Computed values

Na3NbO8 in I-42m
functional: PBEsol
volume: 12 Å3/atom

α-beryllium dichloride in Ibam, biaxially strained by -1% in the (100) plane
functional: rVV10
remark: without LO-TO splitting
top zone-centre optical mode: 672 cm^-1

cubic dirubidium selenide
functional: PBEsol
calculated energy band gap: 1.8 eV

FePdB2 in I-4m2
functional: PET-OMat-S (machine-learned potential)
c44: 102.8 GPa